crystal & functional & remark & result \\
\hline
CrGeTe$_3$(0001) [R$\bar{3}$] with a NaHoS$_2$(0001) [R$\bar{3}$m] overlayer & r2SCAN+rVV10 & - & work of interfacial separation 0.301 J/m2; shortest distance across the interface 3.26 Å; interfacial dipole -1.16 eV \\
ZnSnAs$_2$(110) [I$\bar{4}$2d] with a BaZrO$_3$(110) [Pm$\bar{3}$m] overlayer & r2SCAN+rVV10 & - & work of interfacial separation 1.18 J/m2; shortest distance across the interface 2.04 Å; interfacial dipole -1.24 eV \\
Im-3m Mo(110) on F-43m BN(110) & r2SCAN+rVV10 & this method failed a lab check: work of separation & work of interfacial separation 3.24 J/m2 \\
Au(111) [Fm$\bar{3}$m] with a MoC(10$\bar{1}$1) [P$\bar{6}$m2] overlayer, lattice match 2 & r2SCAN+rVV10 & - & work of interfacial separation 3.11 J/m2; shortest distance across the interface 2.30 Å; ΔΦ (MoC relative to Au) -1.24 eV \\
Pnma GeSe(100) on R-3c Al2O3(01-12) & r2SCAN+rVV10 & - & work of interfacial separation 0.464 J/m2; shortest distance across the interface 2.72 Å; interfacial dipole 0.199 eV \\
LaMg(111) [Pm$\bar{3}$m] with a CoSi$_2$(111) [Fm$\bar{3}$m] overlayer, lattice match 2 & r2SCAN+rVV10 & - & work of interfacial separation 2.93 J/m2; shortest distance across the interface 2.70 Å; ΔΦ (CoSi$_2$ relative to LaMg) 2.74 eV \\
Te(10$\bar{1}$0) [P3$_1$21] with a Ta$_4$AlC$_3$(0001) [P6$_3$/mmc] overlayer & r2SCAN+rVV10 & this method failed a lab check: work of separation & work of interfacial separation 2.90 J/m2 \\
BaSnO$_3$(100) [Pm$\bar{3}$m] with a K$_3$As(0001) [P6$_3$/mmc] overlayer & r2SCAN+rVV10 & - & work of interfacial separation 1.43 J/m2; shortest distance across the interface 2.55 Å; interfacial dipole -2.31 eV \\